CuAgIn4 (space group I4/mcm)
functional: DFT (r2SCAN)
Cu 3d electron count per atom (filled states): 9.7
centre of gravity of the occupied Cu 3d states with respect to the Fermi energy: -3.35 eV
Ag 4d electron count per atom (filled states): 9.7
centre of gravity of the occupied Ag 4d states with respect to the Fermi energy: -5.40 eV
In 5s electron count per atom (filled states): 1.2
centre of gravity of the occupied In 5s states with respect to the Fermi energy: -5.19 eV